DFT-PBEsol run on orthorhombic LiPtCrO4 (space group Imma) finished: formation enthalpy = -1.48 eV per atom
DFT-PBE run on hexagonal MgAuIn (space group P-62m) finished: formation enthalpy = -0.38 eV per atom
DFT-r2SCAN run on tetragonal MnCoNi3Ga4 (space group P4/mmm) finished: formation enthalpy = -0.28 eV per atom
r2SCAN+U run on monoclinic Mn5VO8 (space group C2/m) finished: formation enthalpy = -2.14 eV per atom
DFT-r2SCAN run on orthorhombic Ca11La7Os2 (space group Amm2) finished: formation enthalpy = -0.05 eV per atom
DFT-r2SCAN run on cubic Li3Rh3In2 (space group Pn-3m) finished: formation enthalpy = -0.42 eV per atom
vdW-DF3-opt2 run on Na3ScTiS5 (space group Cm) finished: formation enthalpy = -1.53 eV per atom
DFT-PBE run on Sc2Hf4O11 (space group P1) finished: formation enthalpy = -3.42 eV per atom